Calculated properties

Calculations on LiAc3Mn2O9 (P-3m1, #164) with r2SCAN+U yield an in-plane (ab) hole effective mass of 3.2 m0 and a hole effective mass along [001] of 3.1 m0.
Calculations on FrCr(SeO4)2 (R-3, #148) with r2SCAN+U yield a dNN(Se–O) of 1.62 angstrom, a dNN(Cr–O) of 1.98 angstrom and a dNN(Fr–O) of 3.19 angstrom.
With r2SCAN meta-GGA, we obtain for Sc4OsCl4 (C2/c) an enthalpy of formation of -1.70 eV/atom.
With r2SCAN meta-GGA, we obtain for WMo (C2/m) a volume of 15.8 Å³ per atom.
With r2SCAN shifted to the HSE06 gap, we obtain for TlBeCrS3 (Cmcm) a theoretical onset–gap separation (E_onset − E_gap) of 0.46 eV, a direct absorption edge (α = 10 μm⁻¹) of 2.45 eV, a direct optical absorption coefficient α at λ = 589 nm of 0.61 per μm and an ideal solar cell efficiency for a 0.5 μm thick absorber with direct absorption only of 16.7 %.
Calculations on KCuCoBr5 (C2/c) with r2SCAN+U+rVV10 yield an electron effective mass for density of states calculations of 10 m0, an electron effective density of states (Nc) at room temperature of 8.4e+20 per cm³, an energy distance to the next-lowest conduction band with the same spin orientation of 0.00 eV, a valence-band hole effective mass of 11 m0, a density of states effective mass of holes of 9.0 m0 and a valence band effective density of states Nv at room temperature of 6.8e+20 per cm³.
With r2SCAN meta-GGA, we obtain for TiTaC (C2/m, #12) a CIELAB lightness L* of 73, a CIE 1976 a* coordinate of 1, a b* (CIELAB color) of 1 and a chroma C* of 2.
With r2SCAN+rVV10 shifted to the HSE06 gap, we obtain for TlPbPSe4 (Pna21) a na(589 nm) of 3.30, an index of refraction along b at a wavelength of 589 nm of 3.36 and a nc(589 nm) of 3.38.
With r2SCAN meta-GGA, we obtain for Zn5Ga4Al (Pmmn, #59) a Drude plasma frequency of 6.18 eV, a root mean square (RMS) electron velocity on the Fermi surface of 9.37 ×10⁵ m/s, a figure of merit ρ0λ of 12.9 ×10⁻¹⁶ Ω m², a minimum plasma energy ħω_p of 5.66 eV, a highest plasma frequency ωp in any direction of 7.06 eV and a product of resistivity and electron mean free path along the most favourable axis of 10.4 ×10⁻¹⁶ Ω m².
Calculations on La2TiN3H (Immm) with r2SCAN meta-GGA yield a ΔE(VB1–VB2) of 0.48 eV.
Calculations on CaZnSi3O8 (P-1) with r2SCAN meta-GGA yield an avg. Bader charge (Ca) of 1.67 e, an avg. Bader charge (Zn) of 1.36 e, an avg. Bader charge (Si) of 3.34 e and an avg. Bader charge (O) of -1.63 e.
Calculations on Fe6RhIr (P4/mmm, #123) with r2SCAN meta-GGA yield a site-resolved magnetic moment (Rh) of 0.99 Bohr magnetons and a site-resolved magnetic moment (Ir) of 0.82 Bohr magnetons.
With HSE06 hybrid DFT, we obtain for ZrTa4S8 (P6_3/mmc, #194) a theoretical Eg^SOC of 0.00 eV.
Calculations on BaLaAu2Zn2 (P-3m1, #164) with r2SCAN meta-GGA (remark: metallic, and in good metals electrons carry most of the heat) yield a carrier thermal conductivity at room temperature according to the Wiedemann–Franz law of 26 W/m·K, a Pugh ratio (K/G) of 3.38, a longitudinal wave velocity of 3.02 km s⁻¹, a shear sound velocity of 1.39 km s⁻¹, an average sound velocity of 1.57 km s⁻¹, a θD of 158 K and a minimum lattice thermal conductivity κ_min of 0.37 W/m·K.
With r2SCAN+rVV10, we obtain for SrLaRh (P3m1) a real permittivity ε′ at 633 nm of 0.20 and an Im(ε) at 633 nm of 14.
Calculations on C28H32CdN2O4P2S4 (P-1, #2) with r2SCAN+rVV10 shifted to the HSE06 gap yield a refractive index extrapolated to infinite wavelength of 1.81, a high-frequency dielectric constant ε∞ of 3.28, a refractive index at a wavelength of 589 nm of 1.87, a static electronic birefringence of 0.206, a birefringence value (Δn) at λ = 589 nm of 0.242 and a νd of 19.
Calculations on Hf2NbMn9 (R-3m, #166) with r2SCAN meta-GGA yield a minimum Mn–Mn interatomic distance of 2.48 angstrom, a dNN(Hf–Mn) of 2.88 angstrom and a dNN(Nb–Mn) of 2.95 angstrom.
Calculations on TiPd2Au (P4/mmm, #123) with r2SCAN meta-GGA yield an enthalpy of formation of -0.52 eV/atom.
With r2SCAN meta-GGA, we obtain for HfZrAu2Ga2 (P-6m2, #187) a reflectivity (450 nm) of 47 %, a reflectivity (550 nm) of 54 %, a reflectivity (633 nm) of 53 % and a reflectivity (650 nm) of 52 %.
With r2SCAN meta-GGA, we obtain for ScHfSe3 (C2/m, #12) a bandwidth of hyperbolic dispersion of 0.25 eV and an average interband ε₂ between 800 and 2500 nm of 3.2.
Calculations on LiTbCu2P2 (P-3m1, #164) with r2SCAN meta-GGA yield a reflectivity (450 nm) of 41 %, a reflectivity (550 nm) of 41 %, a reflectivity (633 nm) of 44 % and a reflectivity (650 nm) of 44 %.
With r2SCAN meta-GGA, we obtain for V5Zn (Cmmm, #65) a mean atoms-in-molecules (AIM) basin volume for V of 13.0 Å³ and a mean atoms-in-molecules (AIM) basin volume for Zn of 14.8 Å³.
With r2SCAN shifted to the HSE06 gap with spin–orbit coupling, we obtain for CaBi2O4 (R3m, #160) a refractive index at 589 nm (E ⊥ c) of 2.62 and a nc(589 nm) of 2.66.
Calculations on ZrNiRuGa (F-43m, #216) with r2SCAN meta-GGA yield an avg. Bader charge (Zr) of 1.55 e, an avg. Bader charge (Ni) of -0.51 e, an avg. Bader charge (Ru) of -1.15 e and an avg. Bader charge (Ga) of 0.10 e.
Calculations on K3LaBi2O6 (P-3m1, #164) with HSE06 hybrid DFT yield a theoretical band gap of 4.18 eV.
Calculations on GdTbO2Br2 (P4mm, #99) with r2SCAN+rVV10 yield an in-plane (ab) hole effective mass of 2.2 m0 and a hole effective mass along [001] of 1.3 m0.
With r2SCAN meta-GGA, we obtain for KCdPO4 (Cmcm, #63) an energy above the hull (EAH) of 25 meV/atom, an atomization energy per atom of 4.56 eV/atom and a D_calc of 4.36 g cm⁻³.
With r2SCAN meta-GGA, we obtain for La2Pd4Al3Si (P-4m2, #115) a dNN(Pd–Al) of 2.52 angstrom, a dNN(Pd–Si) of 2.52 angstrom and a dNN(La–Al) of 3.30 angstrom.
With r2SCAN+rVV10, we obtain for Ca(SH)Cl (C2/m) an energy above the hull (EAH) of 51 meV/atom, an atomization energy per atom of 3.92 eV/atom and a D_calc of 1.96 g cm⁻³.
With r2SCAN+U, we obtain for SrGd2Co2O7 (P21) a volume of 12.1 Å³ per atom.
Calculations on BiMn2O2(AsO4) (Pnma, #62) with r2SCAN+U yield a magnetization M of 0.00 μB per atom.
With r2SCAN+rVV10, we obtain for TlAgSn2Cl6 (P1, #1) an electron effective mass me* at 2° to [110] of 0.58 m0, an electron effective mass me* at 18° to [1−11] of 0.88 m0 and an electron effective mass me* at 19° to [10−1] of 2.0 m0.